Computed values

Q: What does r2SCAN give for rhombohedral ordered Sc0.75Al0.25N(11-20) surface (space group R-3m, rhombohedral) (6.2 Å slab)?
A: The specific surface energy is 2.63 J m-2.

Q: What does MS2 give for orthorhombic ordered Sn0.5Ge0.5(100) surface (space group Fmmm, orthorhombic) (5.5 Å slab) (remark: doubtful: it includes the strain energy of another functional's geometry)?
A: The specific surface energy is 0.56 J m-2.

Q: What does LDA give for the (001) surface of MgTa2O6 (space group P42/mnm) (13.8 Å film) (remark: doubtful: it includes the strain energy of another functional's geometry)?
A: The specific surface energy is 2.61 J m-2.

Task: estimate the PET-MAD-S 1.6 (machine-learned potential) result for rhombohedral HgS2Ta(11-20) surface (space group R-3m, rhombohedral) (6.6 Å slab).
Answer: specific surface energy 0.52 J m-2

Task: estimate the PBEsol result for orthorhombic PdPtSi2(100) surface (space group Pmn2_1, orthorhombic) (3.6 Å slab) (remark: doubtful: it includes the strain energy of another functional's geometry).
Answer: specific surface energy 1.42 J m-2

Task: estimate the SCAN result for wurtzite CdTe(11-20) surface (space group P6_3mc, hexagonal) (9.2 Å slab) (remark: doubtful: it includes the strain energy of another functional's geometry).
Answer: specific surface energy 0.23 J m-2

Task: estimate the EAM (force field) result for fcc Au(110) surface (10.1 Å slab).
Answer: specific surface energy 0.98 J m-2
Experiment gives Au (Fm-3m) a mean surface energy of 1.41 J/m² (near melting point).

Q: What does PET-MAD-S 1.6+D3(BJ) (machine-learned potential) give for β-N4Si3(0001) surface (7.3 Å slab)?
A: The specific surface energy is 3.23 J m-2.
Experimentally, N4Si3 (phase not stated) has a mean surface energy of 1.8 J/m² (powder, clean, not oxidised).

Task: estimate the PBEsol result for the (100) surface of PtNiGe (space group Pmmn) (9.8 Å film).
Answer: specific surface energy 1.37 J m-2

Task: estimate the RPBE result for the (110) surface of B2 MgSc (space group Pm-3m) (5.0 Å film) (remark: doubtful: it includes the strain energy of another functional's geometry).
Answer: specific surface energy 0.91 J m-2

Q: What does PBE give for Heusler InMnNi2(110) surface (8.4 Å slab) (remark: doubtful: it includes the strain energy of another functional's geometry)?
A: The specific surface energy is 1.23 J m-2.

Task: estimate the PBE result for eta2-AlCu(100) surface (space group C2/m, monoclinic) (4.0 Å slab).
Answer: specific surface energy 1.30 J m-2